Relaxed structures from a DFT study of the reaction O-H* + SnMe4 → O-SnMe3* + CH4 (first ligand exchange) on hydroxylated α-Al2O3(0001), with 15.3 bridging OH per nm²

They can include metastable forms, forms that only their symmetry keeps from distorting, and reference structures, such as a clean host or a free molecule. Many lattices were held, and may come from another functional. Learned potentials proposed many of the starting structures, and made any amorphous part.

A slab (49 Al, 4 C, 33 H, 84 O and 1 Sn atoms), relaxed in r2SCAN+rVV10 with the first 35 atoms held:
171
Lattice="12.5758 0 0 -6.2879 10.891 0 0 0 25" pbc="T T F"
Al 0.001 0 6
Al 8.085 1.556 6
Al 3.594 3.112 6
Al -0.897 4.668 6
Al 7.187 6.224 6
Al 2.696 7.78 6
Al -1.796 9.335 6
O 11.002 0.59 6.137
O 1.299 1.069 6.137
O 3.871 1.453 6.137
O 6.511 2.146 6.137
O 9.383 2.625 6.137
O -0.621 3.009 6.137
O 2.019 3.702 6.137
O 4.892 4.181 6.137
O 7.464 4.565 6.137
O -2.472 5.258 6.137
O 0.401 5.737 6.137
O 2.972 6.121 6.137
O 5.612 6.814 6.137
O -4.091 7.293 6.137
O -1.519 7.677 6.137
O 1.121 8.369 6.137
O 3.994 8.848 6.137
O 6.565 9.233 6.137
O -3.37 9.925 6.137
O -0.498 10.404 6.137
O 2.074 10.789 6.137
Al 5.391 1.038 7.002
Al 0.899 2.594 7.002
Al 8.984 4.149 7.002
Al 4.492 5.705 7.002
Al 0.001 7.261 7.002
Al -4.491 8.817 7.002
Al 3.594 10.373 7.002
Al 2.696 0.519 7.279
Al 10.78 2.075 7.279
Al 6.289 3.631 7.278
Al 1.797 5.187 7.278
Al -2.694 6.743 7.278
Al 5.39 8.299 7.278
Al 0.899 9.855 7.278
O 4.276 0.067 8.279
O 6.788 0.559 8.277
O 9.598 0.932 8.277
O -0.215 1.622 8.278
O 2.296 2.115 8.276
O 5.107 2.488 8.277
O 7.869 3.179 8.279
O 10.38 3.671 8.276
O 0.616 4.043 8.276
O 3.378 4.734 8.278
O 5.89 5.227 8.276
O 8.7 5.6 8.278
O -1.115 6.29 8.278
O 1.398 6.783 8.275
O 4.209 7.155 8.276
O 6.971 7.846 8.279
O -3.094 8.339 8.276
O -0.283 8.711 8.277
O 2.479 9.402 8.277
O 4.991 9.894 8.276
O -4.774 10.267 8.277
Al 3.595 3.11 9.148
Al -0.897 4.666 9.148
Al 7.188 6.222 9.15
Al 2.696 7.779 9.146
Al -6.286 10.89 9.149
Al 8.086 1.555 9.15
Al -1.796 9.334 9.151
Al 5.388 1.038 9.607
Al 0.896 2.594 9.606
Al 8.981 4.151 9.607
Al 4.49 5.705 9.605
Al -0.003 7.263 9.606
Al -4.493 8.818 9.607
Al 3.59 10.374 9.606
O 8.36 0.122 10.459
O 11.187 0.477 10.463
O 1.112 0.964 10.462
O 3.869 1.678 10.46
O 6.696 2.034 10.464
O 9.196 2.52 10.463
O -0.625 3.233 10.455
O 2.205 3.589 10.461
O 4.706 4.076 10.462
O 7.462 4.79 10.461
O -2.288 5.146 10.464
O 0.211 5.631 10.458
O 2.969 6.344 10.455
O 5.798 6.7 10.463
O 8.298 7.188 10.463
O -1.522 7.901 10.459
O 1.307 8.258 10.461
O 3.807 8.743 10.458
O 6.564 9.457 10.459
O -3.186 9.813 10.465
O -0.685 10.299 10.462
Al 2.697 0.518 11.383
Al 10.781 2.073 11.381
Al 6.291 3.629 11.383
Al 1.795 5.185 11.377
Al -2.693 6.742 11.384
Al 5.391 8.297 11.38
Al 0.899 9.853 11.383
Al 12.555 0.02 11.717
Al 8.064 1.575 11.719
Al 3.573 3.132 11.714
Al -0.921 4.687 11.716
Al 7.165 6.245 11.718
Al 2.676 7.798 11.71
Al -1.817 9.356 11.719
O 0.623 4.21 12.549
O 6.938 0.442 12.603
H 4.824 0.599 12.645
O 9.606 1.098 12.561
O -0.423 1.542 12.622
O 2.45 2.002 12.608
H 0.331 2.158 12.641
O 5.114 2.657 12.562
O 7.662 3.097 12.625
O -2.042 3.553 12.606
H 8.419 3.711 12.645
O 3.173 4.658 12.617
O 6.044 5.11 12.611
H 3.925 5.278 12.626
O 8.706 5.769 12.565
O -1.32 6.209 12.625
O 1.544 6.667 12.591
H -0.562 6.821 12.639
O 4.215 7.323 12.555
O 6.762 7.766 12.622
O -2.941 8.222 12.606
H 7.516 8.382 12.644
O -0.274 8.88 12.56
O 2.277 9.322 12.616
O 5.143 9.777 12.605
H 3.032 9.938 12.637
O -4.767 10.437 12.563
O -2.221 10.878 12.623
H 7.318 0.156 13.438
H 2.853 1.707 13.43
H -1.639 3.265 13.43
H 6.461 4.817 13.427
H 1.914 6.372 13.427
H -2.54 7.937 13.432
H 5.545 9.482 13.427
H 9.777 1.353 13.468
H 5.284 2.918 13.468
H 0.789 4.425 13.468
H 8.871 6.036 13.47
H 4.389 7.57 13.464
H -0.099 9.1 13.476
H -4.602 10.699 13.469
H 1.713 8.442 14.752
H 2.248 4.208 14.869
H 4.715 6.069 14.92
H 0.278 7.572 15.339
H 0.658 4.544 15.63
C 1.244 7.993 15.632
H 4.813 7.662 15.712
C 1.739 4.497 15.793
C 4.539 6.612 15.851
H 1.083 8.761 16.392
Sn 2.474 6.418 16.458
H 1.934 3.737 16.553
H 5.191 6.197 16.623
C 2.375 6.514 18.608
H 1.342 6.426 18.948
H 2.958 5.703 19.049
H 2.778 7.465 18.962

A slab (49 Al, 4 C, 33 H, 84 O and 1 Sn atoms), relaxed in r2SCAN+rVV10 with the first 35 atoms held:
171
Lattice="12.5758 0 0 -6.2879 10.891 0 0 0 25" pbc="T T F"
Al 0.001 0 6
Al 8.085 1.556 6
Al 3.594 3.112 6
Al -0.897 4.668 6
Al 7.187 6.224 6
Al 2.696 7.78 6
Al -1.796 9.335 6
O 11.002 0.59 6.137
O 1.299 1.069 6.137
O 3.871 1.453 6.137
O 6.511 2.146 6.137
O 9.383 2.625 6.137
O -0.621 3.009 6.137
O 2.019 3.702 6.137
O 4.892 4.181 6.137
O 7.464 4.565 6.137
O -2.472 5.258 6.137
O 0.401 5.737 6.137
O 2.972 6.121 6.137
O 5.612 6.814 6.137
O -4.091 7.293 6.137
O -1.519 7.677 6.137
O 1.121 8.369 6.137
O 3.994 8.848 6.137
O 6.565 9.233 6.137
O -3.37 9.925 6.137
O -0.498 10.404 6.137
O 2.074 10.789 6.137
Al 5.391 1.038 7.002
Al 0.899 2.594 7.002
Al 8.984 4.149 7.002
Al 4.492 5.705 7.002
Al 0.001 7.261 7.002
Al -4.491 8.817 7.002
Al 3.594 10.373 7.002
Al 2.696 0.519 7.278
Al 10.78 2.075 7.278
Al 6.288 3.631 7.278
Al 1.798 5.187 7.28
Al -2.694 6.742 7.278
Al 5.39 8.298 7.279
Al 0.899 9.854 7.278
O 4.277 0.067 8.277
O 6.788 0.559 8.276
O 9.598 0.931 8.277
O -0.215 1.623 8.276
O 2.297 2.115 8.276
O 5.107 2.488 8.278
O 7.869 3.178 8.279
O 10.379 3.672 8.274
O 0.617 4.045 8.276
O 3.379 4.735 8.28
O 5.889 5.226 8.274
O 8.7 5.599 8.277
O -1.113 6.289 8.279
O 1.399 6.783 8.278
O 4.207 7.154 8.281
O 6.971 7.846 8.277
O -3.093 8.338 8.275
O -0.282 8.711 8.276
O 2.478 9.402 8.278
O 4.991 9.894 8.275
O -4.773 10.267 8.276
Al 0.002 0.001 9.146
Al 8.087 1.555 9.149
Al 3.593 3.112 9.15
Al -0.896 4.665 9.146
Al 7.186 6.222 9.147
Al -1.793 9.333 9.145
Al 2.695 7.781 9.155
Al 5.389 1.038 9.605
Al 0.9 2.6 9.609
Al 8.98 4.15 9.605
Al 4.485 5.705 9.609
Al 0.001 7.258 9.608
Al -4.492 8.817 9.604
Al 3.59 10.371 9.605
O -0.632 3.231 10.445
O 8.361 0.12 10.461
O 11.187 0.476 10.46
O 1.112 0.966 10.461
O 3.871 1.675 10.46
O 6.697 2.032 10.465
O 9.196 2.519 10.459
O 2.212 3.591 10.464
O 4.709 4.077 10.465
O 7.463 4.788 10.46
O -2.288 5.146 10.464
O 0.215 5.631 10.468
O 2.964 6.34 10.472
O 5.803 6.698 10.456
O 8.299 7.187 10.458
O -1.52 7.9 10.458
O 1.305 8.258 10.465
O 3.803 8.741 10.458
O 6.565 9.458 10.455
O -3.185 9.814 10.458
O -0.683 10.299 10.459
Al 2.695 0.515 11.379
Al 10.78 2.072 11.374
Al 6.292 3.628 11.382
Al 1.8 5.193 11.421
Al -2.695 6.74 11.381
Al 5.392 8.299 11.368
Al 0.903 9.849 11.381
Al 12.553 0.019 11.714
Al 8.065 1.574 11.716
Al 3.575 3.125 11.712
Al -0.919 4.685 11.708
Al 7.166 6.244 11.714
Al 2.668 7.778 11.73
Al -1.817 9.355 11.707
O 0.626 4.182 12.515
O 4.242 7.321 12.525
O 6.946 0.437 12.607
H 4.823 0.599 12.642
O 9.608 1.102 12.56
O -0.422 1.543 12.617
O 2.455 1.993 12.614
H 0.334 2.156 12.618
O 5.119 2.651 12.562
O 7.666 3.096 12.623
O -2.038 3.556 12.607
H 8.423 3.709 12.642
O 3.179 4.632 12.64
O 6.051 5.108 12.618
H 3.923 5.259 12.643
O 8.708 5.77 12.563
O -1.31 6.211 12.622
H -0.566 6.841 12.593
O 6.766 7.767 12.62
O -2.945 8.224 12.591
H 7.523 8.38 12.641
O -0.279 8.885 12.565
O 2.281 9.311 12.631
O 5.141 9.778 12.6
H 3.045 9.914 12.644
O -4.769 10.436 12.56
O -2.218 10.873 12.623
O 1.578 6.661 12.659
H 7.354 0.154 13.431
H 2.88 1.691 13.422
H -1.631 3.251 13.423
H 0.811 4.281 13.448
H 6.489 4.804 13.419
H 4.468 7.493 13.438
H -2.579 7.956 13.438
H 5.535 9.477 13.423
H 9.778 1.367 13.464
H 5.276 2.93 13.465
H 8.863 6.046 13.467
H -0.159 9.209 13.458
H -4.608 10.708 13.464
Sn 1.727 6.573 14.643
H 4.376 5.858 14.841
H -0.368 4.84 15.092
H -2.33 6.515 15.053
H 1.223 9.204 15.1
H 1.157 3.922 15.307
H -0.305 8.291 15.328
C 3.734 6.506 15.437
C 0.657 4.881 15.469
H 8.542 6.886 15.485
H 4.17 7.507 15.507
C 0.771 8.299 15.51
C -2.987 7.028 15.761
H -2.766 8.096 15.76
H 0.617 5.055 16.548
H 3.665 6.101 16.451
H 0.935 8.282 16.591
H -2.817 6.625 16.76

A slab (49 Al, 4 C, 33 H, 84 O and 1 Sn atoms), relaxed in r2SCAN+rVV10 with the first 35 atoms held:
171
Lattice="12.5758 0 0 -6.2879 10.891 0 0 0 25" pbc="T T F"
Al 0.001 0 6
Al 8.085 1.556 6
Al 3.594 3.112 6
Al -0.897 4.668 6
Al 7.187 6.224 6
Al 2.696 7.78 6
Al -1.796 9.335 6
O 11.002 0.59 6.137
O 1.299 1.069 6.137
O 3.871 1.453 6.137
O 6.511 2.146 6.137
O 9.383 2.625 6.137
O -0.621 3.009 6.137
O 2.019 3.702 6.137
O 4.892 4.181 6.137
O 7.464 4.565 6.137
O -2.472 5.258 6.137
O 0.401 5.737 6.137
O 2.972 6.121 6.137
O 5.612 6.814 6.137
O -4.091 7.293 6.137
O -1.519 7.677 6.137
O 1.121 8.369 6.137
O 3.994 8.848 6.137
O 6.565 9.233 6.137
O -3.37 9.925 6.137
O -0.498 10.404 6.137
O 2.074 10.789 6.137
Al 5.391 1.038 7.002
Al 0.899 2.594 7.002
Al 8.984 4.149 7.002
Al 4.492 5.705 7.002
Al 0.001 7.261 7.002
Al -4.491 8.817 7.002
Al 3.594 10.373 7.002
Al 2.696 0.519 7.278
Al 10.78 2.075 7.279
Al 6.289 3.631 7.278
Al 1.798 5.187 7.278
Al -2.694 6.743 7.278
Al 5.39 8.298 7.278
Al 0.899 9.855 7.278
O 4.276 0.067 8.278
O 6.788 0.559 8.276
O 9.599 0.932 8.278
O -0.215 1.622 8.278
O 2.296 2.114 8.276
O 5.107 2.487 8.277
O 7.869 3.178 8.279
O 10.38 3.671 8.276
O 0.616 4.044 8.277
O 3.378 4.734 8.278
O 5.89 5.226 8.276
O 8.7 5.6 8.277
O -1.114 6.29 8.278
O 1.398 6.783 8.276
O 4.209 7.155 8.276
O 6.971 7.846 8.278
O -3.093 8.338 8.276
O -0.282 8.711 8.277
O 2.479 9.402 8.279
O 4.991 9.894 8.276
O -4.774 10.267 8.277
Al 3.595 3.11 9.148
Al -0.897 4.666 9.148
Al 7.187 6.222 9.149
Al 2.697 7.778 9.149
Al -1.795 9.334 9.148
Al -6.287 10.89 9.149
Al 8.086 1.555 9.151
Al 5.389 1.038 9.606
Al 0.896 2.594 9.606
Al 8.981 4.15 9.607
Al 4.49 5.705 9.606
Al -0.002 7.263 9.605
Al -4.494 8.817 9.606
Al 3.59 10.374 9.607
O 8.36 0.122 10.462
O 11.186 0.478 10.465
O 1.111 0.964 10.462
O 3.869 1.677 10.458
O 6.697 2.034 10.463
O 9.197 2.521 10.464
O -0.624 3.233 10.456
O 2.206 3.589 10.461
O 4.706 4.075 10.462
O 7.462 4.789 10.46
O -2.287 5.146 10.464
O 0.213 5.633 10.46
O 2.969 6.344 10.456
O 5.799 6.701 10.46
O 8.298 7.188 10.462
O -1.522 7.901 10.458
O 1.305 8.255 10.467
O 3.806 8.742 10.46
O 6.564 9.457 10.459
O -3.186 9.813 10.462
O -0.685 10.298 10.46
Al 2.696 0.517 11.381
Al 10.782 2.074 11.385
Al 6.29 3.628 11.383
Al 1.798 5.184 11.377
Al -2.694 6.741 11.382
Al 5.392 8.297 11.38
Al 0.898 9.852 11.386
Al 12.554 0.02 11.717
Al 8.064 1.575 11.72
Al 3.572 3.13 11.715
Al -0.917 4.688 11.713
Al 7.165 6.243 11.716
Al 2.675 7.798 11.717
Al -1.819 9.355 11.713
O 0.628 4.209 12.548
O 4.221 7.32 12.547
O 6.936 0.442 12.602
H 4.823 0.602 12.637
O 9.605 1.102 12.566
O -0.422 1.542 12.623
O 2.45 1.998 12.607
H 0.332 2.158 12.641
O 5.114 2.654 12.559
O 7.66 3.097 12.625
O -2.038 3.557 12.609
H 8.414 3.713 12.647
O 3.177 4.656 12.62
O 6.039 5.111 12.604
H 3.938 5.264 12.617
O 8.707 5.768 12.563
O -1.316 6.212 12.622
O 1.559 6.663 12.615
H -0.566 6.834 12.633
O 6.763 7.765 12.623
O -2.939 8.221 12.606
H 7.517 8.38 12.644
O -0.28 8.88 12.559
O 2.276 9.32 12.621
O 5.142 9.776 12.603
H 3.03 9.936 12.645
O -4.767 10.434 12.561
O -2.22 10.877 12.621
H 7.306 0.165 13.446
H 2.858 1.706 13.426
H -1.634 3.279 13.436
H 6.433 4.827 13.434
H 1.989 6.341 13.414
H -2.534 7.936 13.43
H 5.537 9.481 13.428
H 9.772 1.372 13.469
H 5.29 2.903 13.467
H 0.779 4.454 13.461
H 8.869 6.037 13.468
H 4.406 7.518 13.466
H -0.136 9.146 13.469
H -4.601 10.699 13.466
H 1.347 8.938 14.786
H -0.29 5.587 14.867
H 3.61 5.924 14.943
H 0.834 4.374 15.56
H -0.236 8.755 15.619
H 4.047 7.492 15.679
C 0.85 8.761 15.744
C 0.24 5.269 15.769
C 3.56 6.528 15.854
H 1.116 9.557 16.443
H -0.499 5.011 16.532
Sn 1.519 6.852 16.491
H 4.11 6.006 16.64
C 1.475 6.851 18.647
H 1.738 5.862 19.029
H 0.477 7.109 19.006
H 2.186 7.579 19.041

A slab (49 Al, 4 C, 33 H, 84 O and 1 Sn atoms), relaxed in r2SCAN+rVV10 with the first 35 atoms held:
171
Lattice="12.5758 0 0 -6.2879 10.891 0 0 0 25" pbc="T T F"
Al 0.001 0 6
Al 8.085 1.556 6
Al 3.594 3.112 6
Al -0.897 4.668 6
Al 7.187 6.224 6
Al 2.696 7.78 6
Al -1.796 9.335 6
O 11.002 0.59 6.137
O 1.299 1.069 6.137
O 3.871 1.453 6.137
O 6.511 2.146 6.137
O 9.383 2.625 6.137
O -0.621 3.009 6.137
O 2.019 3.702 6.137
O 4.892 4.181 6.137
O 7.464 4.565 6.137
O -2.472 5.258 6.137
O 0.401 5.737 6.137
O 2.972 6.121 6.137
O 5.612 6.814 6.137
O -4.091 7.293 6.137
O -1.519 7.677 6.137
O 1.121 8.369 6.137
O 3.994 8.848 6.137
O 6.565 9.233 6.137
O -3.37 9.925 6.137
O -0.498 10.404 6.137
O 2.074 10.789 6.137
Al 5.391 1.038 7.002
Al 0.899 2.594 7.002
Al 8.984 4.149 7.002
Al 4.492 5.705 7.002
Al 0.001 7.261 7.002
Al -4.491 8.817 7.002
Al 3.594 10.373 7.002
Al 2.696 0.519 7.279
Al 10.78 2.075 7.279
Al 6.289 3.631 7.278
Al 1.797 5.187 7.278
Al -2.694 6.743 7.278
Al 5.39 8.299 7.278
Al 0.899 9.854 7.278
O 4.276 0.067 8.279
O 6.788 0.559 8.276
O 9.598 0.932 8.278
O -0.215 1.622 8.279
O 2.296 2.115 8.276
O 5.107 2.488 8.277
O 7.869 3.178 8.279
O 10.381 3.671 8.275
O 0.616 4.044 8.276
O 3.378 4.734 8.278
O 5.889 5.226 8.276
O 8.7 5.599 8.277
O -1.114 6.29 8.277
O 1.398 6.784 8.275
O 4.209 7.155 8.276
O 6.971 7.846 8.278
O -3.093 8.339 8.276
O -0.282 8.712 8.277
O 2.478 9.402 8.279
O 4.991 9.894 8.276
O -4.774 10.267 8.277
Al 8.086 1.555 9.15
Al 3.595 3.11 9.149
Al -0.897 4.667 9.146
Al 7.187 6.222 9.149
Al 2.697 7.778 9.148
Al -1.795 9.334 9.149
Al -6.287 10.89 9.15
Al 5.388 1.038 9.607
Al 0.896 2.594 9.607
Al 8.98 4.15 9.606
Al 4.49 5.706 9.605
Al -0.002 7.263 9.605
Al -4.493 8.818 9.606
Al 3.591 10.374 9.607
O 8.36 0.122 10.461
O 11.187 0.478 10.464
O 1.111 0.964 10.463
O 3.868 1.678 10.459
O 6.696 2.033 10.464
O 9.196 2.519 10.462
O -0.623 3.233 10.457
O 2.204 3.589 10.464
O 4.705 4.076 10.462
O 7.463 4.789 10.46
O -2.289 5.145 10.46
O 0.213 5.632 10.458
O 2.969 6.344 10.455
O 5.799 6.701 10.46
O 8.299 7.188 10.462
O -1.52 7.902 10.459
O 1.304 8.257 10.467
O 3.805 8.743 10.458
O 6.563 9.457 10.458
O -3.186 9.813 10.463
O -0.684 10.3 10.462
Al 2.696 0.518 11.383
Al 10.781 2.073 11.382
Al 6.291 3.629 11.382
Al 1.797 5.185 11.379
Al -2.694 6.741 11.381
Al 5.392 8.297 11.38
Al 0.9 9.853 11.385
Al 12.554 0.02 11.719
Al 8.064 1.576 11.718
Al 3.573 3.13 11.716
Al -0.922 4.686 11.71
Al 7.165 6.244 11.717
Al 2.676 7.8 11.714
Al -1.819 9.355 11.715
O 4.222 7.322 12.545
O 6.943 0.441 12.609
H 4.82 0.604 12.642
O 9.605 1.1 12.562
O -0.423 1.542 12.624
O 2.447 2.001 12.605
H 0.333 2.156 12.648
O 5.115 2.654 12.56
O 7.661 3.098 12.624
O -2.043 3.554 12.604
H 8.416 3.713 12.645
O 0.619 4.218 12.558
O 3.176 4.655 12.622
O 6.042 5.109 12.607
H 3.933 5.268 12.629
O 8.706 5.768 12.565
O -1.323 6.208 12.61
O 1.56 6.663 12.61
H -0.571 6.826 12.628
O 6.764 7.766 12.621
O -2.938 8.22 12.608
H 7.519 8.381 12.644
O -0.279 8.885 12.571
O 2.274 9.319 12.625
O 5.141 9.777 12.602
H 3.031 9.932 12.644
O -4.767 10.435 12.562
O -2.22 10.877 12.622
H 7.352 0.153 13.43
H 2.835 1.712 13.436
H -1.634 3.264 13.425
H 6.45 4.819 13.428
H 1.996 6.366 13.414
H -2.531 7.937 13.432
H 5.527 9.483 13.432
H 9.775 1.362 13.468
H 5.292 2.906 13.467
H 0.76 4.488 13.467
H 8.872 6.043 13.467
H 4.387 7.547 13.462
H -0.142 9.192 13.468
H -4.598 10.688 13.47
H -0.018 7.3 14.715
H 2.167 3.786 14.832
H 3.863 6.254 15.086
H 2.984 7.809 15.139
H 0.597 3.439 15.604
H -1.086 6.278 15.682
C -0.219 6.94 15.725
C 3.283 6.931 15.719
C 1.596 3.853 15.762
H -0.443 7.784 16.381
H 2.096 3.248 16.523
Sn 1.525 5.902 16.451
H 3.909 7.255 16.554
C 1.538 5.914 18.605
H 0.655 5.404 18.996
H 2.428 5.405 18.979
H 1.541 6.941 18.976

A slab (49 Al, 4 C, 33 H, 84 O and 1 Sn atoms), relaxed in r2SCAN+rVV10 with the first 35 atoms held:
171
Lattice="12.5758 0 0 -6.2879 10.891 0 0 0 25" pbc="T T F"
Al 0.001 0 6
Al 8.085 1.556 6
Al 3.594 3.112 6
Al -0.897 4.668 6
Al 7.187 6.224 6
Al 2.696 7.78 6
Al -1.796 9.335 6
O 11.002 0.59 6.137
O 1.299 1.069 6.137
O 3.871 1.453 6.137
O 6.511 2.146 6.137
O 9.383 2.625 6.137
O -0.621 3.009 6.137
O 2.019 3.702 6.137
O 4.892 4.181 6.137
O 7.464 4.565 6.137
O -2.472 5.258 6.137
O 0.401 5.737 6.137
O 2.972 6.121 6.137
O 5.612 6.814 6.137
O -4.091 7.293 6.137
O -1.519 7.677 6.137
O 1.121 8.369 6.137
O 3.994 8.848 6.137
O 6.565 9.233 6.137
O -3.37 9.925 6.137
O -0.498 10.404 6.137
O 2.074 10.789 6.137
Al 5.391 1.038 7.002
Al 0.899 2.594 7.002
Al 8.984 4.149 7.002
Al 4.492 5.705 7.002
Al 0.001 7.261 7.002
Al -4.491 8.817 7.002
Al 3.594 10.373 7.002
Al 2.696 0.519 7.279
Al 10.78 2.075 7.278
Al 6.288 3.631 7.278
Al 1.797 5.187 7.278
Al -2.694 6.742 7.279
Al 5.39 8.298 7.278
Al 0.899 9.855 7.278
O 4.276 0.067 8.279
O 6.787 0.56 8.276
O 9.599 0.932 8.276
O -0.215 1.623 8.279
O 2.296 2.115 8.277
O 5.107 2.488 8.277
O 7.868 3.179 8.278
O 10.381 3.671 8.276
O 0.616 4.044 8.278
O 3.378 4.734 8.279
O 5.889 5.227 8.276
O 8.7 5.6 8.277
O -1.114 6.29 8.279
O 1.398 6.782 8.275
O 4.209 7.155 8.276
O 6.97 7.846 8.279
O -3.093 8.338 8.276
O -0.283 8.711 8.276
O 2.479 9.402 8.277
O 4.991 9.894 8.275
O -4.774 10.267 8.277
Al 8.086 1.556 9.148
Al 7.187 6.222 9.149
Al 2.696 7.778 9.146
Al -1.795 9.334 9.149
Al -6.287 10.89 9.147
Al 3.594 3.11 9.15
Al -0.897 4.666 9.151
Al 5.387 1.039 9.606
Al 0.896 2.595 9.608
Al 8.98 4.151 9.606
Al 4.488 5.705 9.606
Al -0.002 7.261 9.606
Al -4.493 8.817 9.607
Al 3.591 10.374 9.605
O 8.358 0.123 10.454
O 11.187 0.477 10.462
O 1.113 0.963 10.461
O 3.869 1.678 10.46
O 6.694 2.035 10.463
O 9.195 2.52 10.459
O -0.623 3.233 10.46
O 2.204 3.59 10.465
O 4.704 4.076 10.463
O 7.46 4.79 10.459
O -2.287 5.145 10.464
O 0.214 5.631 10.463
O 2.97 6.345 10.459
O 5.796 6.701 10.464
O 8.299 7.186 10.461
O -1.52 7.901 10.46
O 1.306 8.257 10.46
O 3.809 8.742 10.458
O 6.563 9.457 10.458
O -3.185 9.812 10.464
O -0.685 10.299 10.461
Al 2.698 0.517 11.383
Al 10.779 2.073 11.382
Al 6.289 3.63 11.385
Al 1.797 5.186 11.386
Al -2.692 6.741 11.383
Al 5.392 8.297 11.38
Al 0.899 9.854 11.377
Al 12.556 0.02 11.713
Al 8.062 1.577 11.714
Al 3.571 3.133 11.718
Al -0.921 4.686 11.72
Al 7.166 6.242 11.715
Al 2.675 7.798 11.709
Al -1.817 9.355 11.718
O 6.939 0.442 12.602
H 4.823 0.6 12.644
O 9.602 1.1 12.554
O -0.422 1.54 12.619
O 2.447 1.997 12.605
H 0.33 2.157 12.645
O 5.112 2.657 12.564
O 7.66 3.097 12.622
O -2.046 3.552 12.604
H 8.417 3.711 12.645
O 0.622 4.213 12.564
O 3.169 4.654 12.624
O 6.041 5.113 12.607
H 3.923 5.27 12.648
O 8.706 5.768 12.561
O -1.322 6.209 12.624
O 1.551 6.672 12.604
H -0.566 6.823 12.646
O 4.213 7.328 12.565
O 6.767 7.768 12.613
O -2.939 8.221 12.606
H 7.523 8.382 12.635
O -0.272 8.88 12.562
O 2.279 9.33 12.602
O 5.144 9.779 12.607
H 3.031 9.95 12.619
O -4.768 10.433 12.562
O -2.219 10.876 12.623
H 7.336 0.157 13.43
H 2.847 1.71 13.431
H -1.667 3.263 13.439
H 6.439 4.83 13.435
H 1.941 6.39 13.437
H -2.537 7.931 13.429
H 5.551 9.486 13.428
H 9.763 1.345 13.466
H 5.28 2.919 13.47
H 0.787 4.47 13.472
H 8.874 6.027 13.468
H 4.366 7.586 13.476
H -0.107 9.131 13.472
H -4.599 10.688 13.469
H 11.124 0.536 14.739
H 2.152 8.581 14.756
H 5.972 8.025 14.879
H 9.63 0.991 15.61
C 10.619 0.532 15.707
C 2.247 8.534 15.844
C 5.79 8.164 15.948
H 2.19 7.495 16.181
H 1.418 9.085 16.297
H 11.203 1.131 16.41
H 5.636 7.176 16.392
H 6.696 8.592 16.386
Sn 4.108 9.417 16.478
C 4.091 9.544 18.632
H 5.049 9.917 19
H 3.304 10.224 18.964
H 3.909 8.562 19.072
